Rh(CO)4* on CO-precovered Rh(111), 6.0 CO nm⁻², A = 1.01 nm² by rev-vdW-DF2 (remark: a ligand is bound by another atom than usual; the layer rearranges into a higher form than its reference, and a lower one may exist) -> nearest-neighbor distance from adsorbate Rh to surface Rh 2.73 angstrom, minimum adsorbate–surface C–Rh distance 1.99 angstrom, rhodium–oxygen bond length in the adsorbate 2.29 angstrom, longest carbon-oxygen bond length in the adsorbate 1.22 angstrom, longest rhodium-carbon bond length in the adsorbate 2.05 angstrom